Simulation summary

We ran DFT (PBE) on tetragonal Mn2FeCo (P4mm) ((110) biaxial strain, ε = +1.5%) and found that its DOS near EF (about ±0.2 eV) is 0.913 states/eV per atom, its Fermi-surface average of vF is 1.957 10⁵ m/s, its spin polarization ratio near the Fermi energy is 54.29 %, its maximum local spin moment is 2.684 μ_B, its total energy per atom referenced to zero strain is 5.332 meV/atom and its direction-averaged in-plane stress σip (positive for tension) is 5.095 GPa.

When monoclinic Sc2InN3 (C2/m) (+1.6% biaxial strain in (001), no Poisson relaxation) is calculated with PET-OMAD-S (machine-learned potential), the total energy per atom referenced to zero strain is 8.220 meV/atom and the direction-averaged in-plane stress σip (positive for tension) is 6.802 GPa.

We ran DFT (PBEsol) on orthorhombic Al4PAs2Sb (Pmm2) (+3% biaxial strain in (001), no Poisson relaxation) and found that its average nearest-neighbour interatomic distance is 2.491 angstrom, its d_min(P–first shell) is 2.411 angstrom and its longest P–neighbour distance in the first coordination sphere is 2.472 angstrom.

We ran HSE06 hybrid DFT on trigonal TiSnS4 (P3m1) and found that its calculated lowest direct band-gap energy E_dir is 1.306 eV.